Computed values

r2SCAN gives Pca2₁ Hf0.5Zr0.5O2 with 6.25% La on cation sites, compensated by vacancies on 1.56% of O sites (biaxially strained (+1%) (111) film, one Hf15Zr15La2O63 special quasi-random supercell, monodomain state, direction 1 the long axis and direction 3 the polar axis, with P measured from fluorite) (remark: not checked against measurements) a piezoelectric coefficient e33 of -1.33 C m⁻², a piezoelectric coefficient e31 of -2.38 C m⁻², a piezoelectric coefficient e32 of -1.88 C m⁻², a piezoelectric coefficient e15 of -0.43 C m⁻² and a piezoelectric coefficient e24 of 0.60 C m⁻². r²SCAN+rVV10//rev-vdW-DF2 predicts that Rh(C2H5)(PF3)2* dissociation into Rh(PF3)2* and C2H5* on the Al/Rh-terminated RhAl(110) surface (remark: the same calculation in rev-vdW-DF2 missed its lab check) has a barrier height from the adsorbed reactant to the transition state of 0.31 eV. rev-vdW-DF2 predicts that the reaction Al(CH3CH(CH2)CH3)3F* → Al(CH3CH(CH2)CH3)3* + F* on Al-terminated RuAl(100) (remark: this method missed its lab check; only an estimate, as no saddle converged) has a barrier height from the adsorbed reactant to the transition state of 1.75 eV. r²SCAN+rVV10 on rescaled r²SCAN geometries gives the point defect N_i in Mo (space group Im-3m) (in equilibrium with N2 at 1 bar, compound phases excluded) (remark: the same calculation in r2SCAN missed its lab check on heats of solution) a log10 of the equilibrium concentration of dissolved N in atoms per host atom at 100 °C of -10.3, a log10 of the equilibrium concentration of dissolved N in atoms per host atom at 400 °C of -7.4 and a log10 of the equilibrium concentration of dissolved N in atoms per host atom at 800 °C of -6.1. HSE06 on r²SCAN geometries gives an O atom (bonded to 2 In and 2 Zn at 1.95 to 2.26 Å) in amorphous In-Ga-Zn oxide (In:Ga:Zn = 3:2:1) (defect-free, quenched sample 1) (remark: such values missed their lab check; a learned potential made the glass; the sign means little, as η is near 1) a ¹⁷O C_Q of -1.11 MHz. HSE06 + Boltzmann transport with a constant mean free path gives ScNi4Sn (space group F-43m) (r2SCAN-optimized geometry) (remark: not checked against measurements) a transverse orbital magnetoresistance Δρ/ρ at Bλ = 100 T nm (averaged over three axes) of 1.6 %, a transverse orbital magnetoresistance Δρ/ρ at Bλ = 1000 T nm (averaged over three axes) of 42 %, a relative resistivity change from orbital motion in a longitudinal magnetic field, averaged over three axes at Bℓ = 100 T nm of 0.85 % and a relative resistivity change from orbital motion in a longitudinal magnetic field, averaged over three axes at Bℓ = 1000 T nm of 17 %. transition-state theory on r²SCAN+rVV10 gives the reaction [C5H7O2]* + Ru(PhEt)(Et-chd) → [C5H7O2]Ru(PhEt)* + Et-chd (Ru(PhEt)(Et-chd) = (1-ethyl-1,4-cyclohexadiene)(ethylbenzene)ruthenium) at a full inhibitor layer of acetylacetone (enol) (bound by Hacac + NH2* → C5H7O2* + NH3; 3.4 per nm²), less one molecule per cell, on amorphous Si3N4 with 4.3 NH2 and 4.3 NH per nm² (1.16 nm² cell, gas at 10 Pa) (remark: not checked against measurements; its edge-sharing tetrahedra may be unusually reactive; no saddle was found; one patch of a glass that a learned potential made; the products lie above the transition state; the slab has a lower form; with estimated vibrations) a log10 of the reaction probability per impingement at T = 250 °C of -20.1. r²SCAN+rVV10 predicts that Ir_4 adsorbed on NH-for-N substituted TiN(111) (the next N layer fully replaced by NH) (remark: an idealized termination; this method missed its lab check; reactions weren't searched for, so a lower one may exist) has a ΔE (surface-bond-breaking vs lowest-energy intact configuration) of -0.63 eV. RPBE//rev-vdW-DF2 gives CH3C-covered Al-terminated Al3Ta(110) (supercell area of 1.4 nm²) (remark: not checked against measurements; the surface itself rearranges; lies above a mixture of thinner and denser layers in rev-vdW-DF2) an average formation energy per adsorbate at a coverage of 8.6 nm⁻², relative to gas-phase CH4 and H2 of 3.42 eV. ωB97M-V/SMD//B3LYP-D4 with no outer waters predicts that the neutral complex [Ta(NO2)(OH)4(H2O)] in water (distorted octahedral, singlet, ligand bound by 1 O; ligand, in any protonation state: nitrite) has a Ta partial atomic charge (IAO) of 2.00 e, an IAO charge on the NO2 ligand of -0.68 e, a mean IAO partial charge on the OH ligands of -0.38 e, a net IAO charge on the coordinated water molecule of 0.19 e and a max q_IAO(H) of 0.443 e. LDA predicts that Pca2₁ Hf0.5Zr0.5O2 with 6.25% Mg on cation sites, compensated by vacancies on 3.12% of O sites ((001) film, biaxial strain ε = 0%, one quasi-random cation arrangement in a Hf15Zr15Mg2O62 cell) (remark: not checked against measurements) has a direction-averaged clamped-strain static permittivity of 23.8, a static relative permittivity εr along the film normal at constant strain of 26.9, a ⟨ε∞⟩ of 5.17, a clamped static relative permittivity along a (long axis) of 20.2, a static dielectric constant along b at fixed strain of 24.4 and a static dielectric constant along the polar c axis at fixed strain of 26.9. r²SCAN ΔSCF gives the H_i-H_i associate in sinoite (Si2N2O) (charge 0, atom: O with 2 Si at 1.62 Å, 2.3 Å from the defect) (remark: such values missed their lab check) an O 1s binding energy shift with respect to the pristine bulk of -0.12 eV, an initial-state contribution to the O 1s core-level shift relative to the perfect crystal of -0.15 eV and a final-state relaxation contribution to the O 1s BE shift from the perfect-lattice value of 0.03 eV. rev-vdW-DF2//r²SCAN+rVV10 gives the ligand transfer F* + HCOOH → HCOO* + HF, which hands HCOO to a top Hf atom (originally bonded to 5 F and 3 O) on fluorinated monoclinic HfO2(-111), with 18.3 F per nm² (1.31 nm² cell) (remark: r2SCAN+rVV10 missed its lab check on barriers; the saddle may be that of another motion; the starting site has a lower form; the surface is metastable, as it has a lower form) an activation energy Ea, referenced to the adsorbed state of 1.38 eV, an ETS relative to the separated reactants of 0.34 eV and an activation energy of the reverse reaction, measured from the adsorbed products of 0.09 eV. RPBE//rev-vdW-DF2 gives the transfer of one CH3C(O)CHC(CH2)O ligand from adsorbed Ir(CH3C(O)CHC(CH2)O)(CO)2 onto the Al/Ir-terminated IrAl(110) surface to leave adsorbed Ir(CO)2 a barrier height from the adsorbed reactant to the transition state of 0.80 eV. LAK on r²SCAN geometries gives an O atom (bonded to 3 Ga; 3.66 Å from the defect) at an O vacancy holding one H (charge +1; as H on metal; the missing O was bonded to 1 In, 2 Ga and 1 Zn; nearest metals Ga at 1.8 Å, Zn at 2.1 Å, In at 2.3 Å, Ga at 2.3 Å and Ga at 3.4 Å) in amorphous InGaZnO4 (remark: such values missed their lab check; a learned potential made the glass) a ¹⁷O C_Q of 4.57 MHz. HSE06 ΔSCF on r²SCAN+rVV10 geometries gives a C atom (bonded to 3 H and N; C-N 1.45 Å) of intact adsorbed ZrCp(NMe2)3 on bare, unpassivated (0001) surface of the α polymorph of Al2O3 (0.73 nm⁻² coverage) (remark: its lab check passed, but had no case like this; partly dissociated, with a bond stretched by over 18%; at best metastable, as a reacted form is lower) a C 1s core-level binding energy (CLBE, from the surface's pre-adsorption vacuum level, aligned to one measured peak) of 291.03 eV. LAK ΔSCF on r²SCAN geometries gives an O atom (bonded to 2 Hf at 1.99 to 2.11 Å and 1 Ti at 2.11 Å; 2.1 Å into the amorphous HfO2 from the electrode's outer plane) in a stack of amorphous HfO2 between TiN(001) electrodes (remark: atoms' shifts narrowly missed their lab check; one small model of the interface; the stack has a lower, rebuilt form; the oxide's binding energies are probably too high) an O 1s BE (vs. EF, calibrated to one measured line) of 530.76 eV. HSE06 gives an unsaturated bond on a Ga atom bonded to three N atoms, close to the interface of SiO2 on the polar faces of GaN (0.7 Å into the GaN from interface 1, the Ga face, (0001), of GaN against SiO2, total charge 0, reaction: Ga• + H2 → Ga-H + H) (remark: one path at one site in one model; the released atom ends up bonded, not free; not checked against measurements) a relative energy of the final state (zero: separated neutral dangling bond and H2 gas molecule) of 0.69 eV and a ΔE(∞), reactants and products each at infinite separation of 1.19 eV. rev-vdW-DF2//r²SCAN+rVV10 predicts that the etch step (*O)3Si(CH3) + HF(g) + HF(g) → (*O)3SiF + CH4(g) + HF(g) (HF replacing CH3, with a second HF as the proton's relay) on a-SiO2 with 4.1 Si-CH3 groups/nm² (initial d(Si-O) = 1.61, 1.64, 1.66 Å and d(Si-C) = 1.84 Å at the reacting Si, 1.84 Å bond broken, cell area 1.45 nm²) (remark: not checked against measurements; one patch of a glass that a learned potential made; one site of one small amorphous model) has a total adsorption energy of the two co-adsorbed reactants (negative for exothermic adsorption) of -0.92 eV. r2SCAN gives the point defect In_Sr in orthorhombic SrBi2Ta2O9 (space group Cmc2_1) an indium Bader net charge at a total defect charge of +1 of 1.97 e and an indium Bader net charge at a total defect charge of -1 of 0.87 e. LAK on r²SCAN geometries predicts that a Zn atom (bonded to 4 O; to 5 O without the defect; 2.55 Å from the defect) at an O vacancy (charge +2; the missing O was bonded to 3 In and 2 Zn; nearest metals In at 2.5 Å, In at 2.5 Å, Zn at 2.5 Å, In at 2.6 Å and Zn at 2.7 Å) in amorphous In-Zn oxide (In:Zn = 1:5) (remark: such values missed their lab check; a learned potential made the glass) has a ⁶⁷Zn quadrupole coupling constant (C_Q) of 15.7 MHz. ωB97M-V//ωB97X-D3(BJ) predicts that the gas-phase ion-pair formation e⁻ + NsBu2 → CH3CHNCH(CH3)CH2CH3⁺ + C2H5⁻ + e⁻ (parent molecule: di-sec-butylaminyl radical) (remark: not checked against measurements) has an Eth (thermochemical, 0 K) of 9.41 eV. LAK + Landauer transport gives tantalum impurity at the Σ5 (210)[001] symmetric tilt boundary in fcc copper (substitutional at Cu site, 3.5 solute atoms/nm²) (remark: the same calculation in r2SCAN missed its lab check on pure metals' clean boundaries; may not be converged) a ΔγGB (specific resistance change from the clean GB) of 0.533 fΩ m², a specific resistance (resistance × area) of 0.678 fΩ m², an electron reflection coefficient R (mean) of 43.9 % and a Landauer conductance per unit area of 0.6479 ×10¹⁵ S/m². r²SCAN+rVV10 gives perovskite SrTiO3 ((110) film clamped to the lattice of LaNiO3, space group Imm2, pseudocubic axes a ≤ b) (remark: not checked against measurements) an a of 3.883 Å, a unit-cell dimension b of 3.883 Å, a c of 3.806 Å, a formula-unit volume of 57.34 Å³, an average bond angle at the anions bridging octahedra of 169.8 degrees and a maximum lattice angle deviation from 90° of 2.3 degrees. B2GP-PLYP-D3(BJ)//ωB97X-D3(BJ) predicts that the gas-phase dissociative electron attachment e⁻ + FeMe2 → FeMe + CH3⁻ (remark: not checked against measurements; spin-contaminated) has an Eth (thermochemical, 0 K) of 2.83 eV. r²SCAN-D4//ωB97X-D3(BJ) predicts that the gas-phase dissociative ionization e⁻ + V(OMe)3 → V(OMe)2 + OCH3⁺ (rearranged) + 2 e⁻ (remark: not checked against measurements) has an Eth (thermochemical, 0 K) of 10.86 eV. r2SCAN gives Cu substituted at the Ta position in non-crystalline Ru37Ta37N26 (mean across local environments, one per site) (remark: a learned potential made the glass) a QTAIM charge of Cu of 0.15 e, a Cu Bader volume of 12.5 Å³, a magnetic moment of the copper atom, m(Cu) of 0.0 μB and a distance between Cu and the closest atom of 2.18 Å. r²SCAN+rVV10 predicts that monoclinic (P21/c) Hf0.5Zr0.5O2 with La on 6.25% of the cation sites, Al on 6.25% of the cation sites and compensating vacancies on 3.12% of the O sites (stress-free, one quasi-random Hf14Zr14La2Al2O62 cell) (remark: not checked against measurements; the polar phase is strongly distorted) has a total energy difference with respect to the polar Pca2_1 polymorph of -15.4 meV per formula unit. r2SCAN gives an O atom (bonded to 2 Ga and 1 Zn at 1.82 to 2.04 Å) in a-InGaZnO (In:Ga:Zn = 2:2:1) (pristine, quenched model 4) (remark: such values missed their lab check; a learned potential made the glass) a ¹⁷O C_Q of 6.12 MHz and an EFG asymmetry parameter η of 0.32. rev-vdW-DF2 with HSE06 band edges predicts that the point defect Ge_Al in CuAu-I GaAlAs2 (ordered alloy, elemental reference states for all atomic chemical potentials) (remark: not checked against measurements) has a formation energy (EF = Eg/2) of 1.32 eV and a ground-state defect charge for EF − EV = Eg/2 of 1 e. B3LYP-D4/C-PCM gives the second transition state in the aqueous cleavage of the Ge-H bond of Ge(SiH3)(OH)2-H (a cluster model of SiGe) by water (3 further explicit waters, in pure water, associative path; at this point: Ge-H breaks and H transfer) a r(Ge–H_leaving) of 1.849 Å and an imaginary frequency (absolute value) of 1013 cm^-1. optB86b-vdW on r²SCAN geometries predicts that Zn impurity in TiSi2 (space group Fddd) (chemical-potential range limited by precipitation of the pure elements or by vacancies forming spontaneously, without other compounds as competing phases) (remark: the same calculation in r2SCAN missed its lab check) has an activation energy for Si-vacancy-mediated diffusion at equilibrium under Ti-rich conditions, referenced to the most stable site of 2.34 eV and an activation energy for Si-vacancy-mediated diffusion at equilibrium under Si-rich conditions, referenced to the most stable site of 3.17 eV.